compound & symmetry & case & theory & remark & highest optical phonon frequency at Γ [cm-1] \\
\hline
TiAl3-type InPd₃ & - & under uniaxial strain of +1.5% in the [110] direction & r2SCAN meta-GGA & without LO-TO splitting & 198 \\
SnPb₄Se₂Te₃ & R3m, #160 & -1.5% equibiaxial strain in (0001) & GFN1-xTB (tight binding) & without LO-TO splitting & 205 \\